DFT results

With ωB97M-V//ωB97X-D3(BJ), we obtain for the O-loss channel forming HfCl<sub>2</sub>⁻ in DEA to gaseous HfOCl<sub>2</sub> (remark: not checked against measurements) a thermodynamic energy threshold E<sub>thr</sub> at 0 K of 5.83 eV.
With PBE0-D3(BJ)//ωB97X-D3(BJ), we obtain for the gas-phase dissociative ionization e⁻ + MoO2MeCl → MoO2Me⁺ + Cl + 2 e⁻ (remark: not checked against measurements) a thermodynamic energy threshold E<sub>thr</sub> at 0 K of 13.09 eV.
Calculations on e + TaH<sub>2</sub>Cl → Cl + TaH<sub>2</sub>+ + 2e (dissociative ionization, gas phase) with CCSD(T)//ωB97X-D3(BJ) (remark: not checked against measurements) yield a thermodynamic energy threshold E<sub>thr</sub> at 0 K of 12.60 eV.
With CCSD(T)//ωB97X-D3(BJ), we obtain for the gas-phase dissociative electron attachment e⁻ + AsCl2(NCO) → AsCl2⁻ + NCO (remark: not checked against measurements; a ground state's spin is unsure) a thermodynamic energy threshold E<sub>thr</sub> at 0 K of 1.50 eV.
With r2SCAN-D4//ωB97X-D3(BJ), we obtain for the Br-loss channel forming CHClBr⁻ in DEA to gaseous CHClBr<sub>2</sub> (remark: not checked against measurements) a thermodynamic energy threshold E<sub>thr</sub> at 0 K of 1.00 eV.
With CCSD(T)//ωB97X-D3(BJ), we obtain for e + GeFI → I + GeF+ + 2e (dissociative ionization, gas phase) (remark: not checked against measurements) a thermodynamic energy threshold E<sub>thr</sub> at 0 K of 10.30 eV.
Calculations on the gas-phase dissociative ionization e⁻ + Ta(SiH3)Cl4 → Ta(SiH3)Cl3 + Cl⁺ + 2 e⁻ with r2SCAN-D4//ωB97X-D3(BJ) (remark: not checked against measurements) yield a thermodynamic energy threshold E<sub>thr</sub> at 0 K of 17.01 eV.
Calculations on the gas-phase dissociative electron attachment e⁻ + RuMe → Ru + CH3⁻ with B2GP-PLYP-D3(BJ)//ωB97X-D3(BJ) (remark: not checked against measurements; an atom's spin-orbit lowering may be too small) yield a thermodynamic energy threshold E<sub>thr</sub> at 0 K of 2.27 eV.
Calculations on the gas-phase dissociative electron attachment e⁻ + TiCl3(NMe2) → TiCl3⁻ + NMe2 with ωB97M-V//ωB97X-D3(BJ) (remark: not checked against measurements) yield a thermodynamic energy threshold E<sub>thr</sub> at 0 K of 0.71 eV.
With PBE0-D3(BJ)//ωB97X-D3(BJ), we obtain for the gas-phase dissociative electron attachment e⁻ + 1,4-C6H4(NH2)2 → C6H6N (SMILES Nc1cc[c]cc1) + NH2⁻ (parent molecule: 1,4-diaminobenzene) (remark: not checked against measurements) a thermodynamic energy threshold E<sub>thr</sub> at 0 K of 3.82 eV.
With CCSD(T)//ωB97X-D3(BJ), we obtain for dissociative electron ionisation of an isolated SiCl<sub>3</sub>I molecule giving neutral SiCl<sub>3</sub>, I⁺ and 2 outgoing electrons (remark: not checked against measurements) a thermodynamic energy threshold E<sub>thr</sub> at 0 K of 13.32 eV.
With B2GP-PLYP-D3(BJ)//ωB97X-D3(BJ), we obtain for the gas-phase ion-pair formation e⁻ + BCl2(PH3) → BCl(PH3)⁺ + Cl⁻ + e⁻ (remark: not checked against measurements) a thermodynamic energy threshold E<sub>thr</sub> at 0 K of 7.66 eV.
With B2GP-PLYP-D3(BJ)//ωB97X-D3(BJ), we obtain for e + MoCl<sub>3</sub>Br<sub>2</sub> → Br + MoCl<sub>3</sub>Br+ + 2e (dissociative ionization, gas phase) (remark: not checked against measurements) a thermodynamic energy threshold E<sub>thr</sub> at 0 K of 9.98 eV.
Calculations on the gas-phase dissociative electron attachment e⁻ + PtMe(cod) → Pt(cod)⁻ + CH3 (cod: 1,5-cyclooctadiene) with B2GP-PLYP-D3(BJ)//ωB97X-D3(BJ) (remark: not checked against measurements) yield a thermodynamic energy threshold E<sub>thr</sub> at 0 K of 1.97 eV.
With B2GP-PLYP-D3(BJ)//ωB97X-D3(BJ), we obtain for the gas-phase dissociative ionization e⁻ + BMe3(AsH3) → BMe3⁺ + AsH3 + 2 e⁻ (remark: not checked against measurements) a thermodynamic energy threshold E<sub>thr</sub> at 0 K of 9.86 eV.
With CCSD(T)//ωB97X-D3(BJ), we obtain for the gas-phase ion-pair formation e⁻ + AlCl(NMe2) → Al(NMe2)⁺ + Cl⁻ + e⁻ (remark: not checked against measurements) a thermodynamic energy threshold E<sub>thr</sub> at 0 K of 7.68 eV.
With CCSD(T)//ωB97X-D3(BJ), we obtain for the gas-phase dissociative electron attachment e⁻ + SiEt(NMe2) → Si(NMe2)⁻ + C2H5 (remark: not checked against measurements; a ground state's spin is unsure) a thermodynamic energy threshold E<sub>thr</sub> at 0 K of 2.75 eV.
With PBE0-D3(BJ)//ωB97X-D3(BJ), we obtain for the gas-phase ion-pair formation e⁻ + Ta(NEt2) → Ta⁻ + NEt2⁺ (rearranged) + e⁻ (remark: not checked against measurements; an atom's spin-orbit lowering may be too small) a thermodynamic energy threshold E<sub>thr</sub> at 0 K of 8.55 eV.
Calculations on Br⁻ loss from gaseous GaBr<sub>3</sub>(py) upon electron attachment to leave GaBr<sub>2</sub>(py) (py: pyridine) with PBE0-D3(BJ)//ωB97X-D3(BJ) (remark: not checked against measurements) yield a thermodynamic energy threshold E<sub>thr</sub> at 0 K of 0.53 eV.
With r2SCAN-D4//ωB97X-D3(BJ), we obtain for the gas-phase dissociative ionization e⁻ + i-Si4H10 → Si(SiH3)3 + H⁺ + 2 e⁻ (remark: not checked against measurements) a thermodynamic energy threshold E<sub>thr</sub> at 0 K of 16.99 eV.
With B2GP-PLYP-D3(BJ)//ωB97X-D3(BJ), we obtain for the gas-phase ion-pair formation e⁻ + SiBr(OMe)2 → SiBr(OMe)⁻ + OCH3⁺ (rearranged) + e⁻ (remark: not checked against measurements) a thermodynamic energy threshold E<sub>thr</sub> at 0 K of 9.54 eV.
With PBE0-D3(BJ)//ωB97X-D3(BJ), we obtain for dissociative ionization of gaseous MnH(CO)<sub>5</sub> to MnH(CO)<sub>4</sub>⁺ + CO + 2e⁻ by electron impact (remark: not checked against measurements; a ground state's spin is unsure) a thermodynamic energy threshold E<sub>thr</sub> at 0 K of 10.00 eV.
Calculations on the gas-phase dissociative ionization e⁻ + SiMe2(OSiMe3) → SiMe(OSiMe3)⁺ + CH3 + 2 e⁻ with ωB97M-V//ωB97X-D3(BJ) (remark: not checked against measurements) yield a thermodynamic energy threshold E<sub>thr</sub> at 0 K of 9.74 eV.
With r2SCAN-D4//ωB97X-D3(BJ), we obtain for the Br-loss channel forming GeHBr⁻ in DEA to gaseous GeHBr<sub>2</sub> (remark: not checked against measurements) a thermodynamic energy threshold E<sub>thr</sub> at 0 K of 0.75 eV.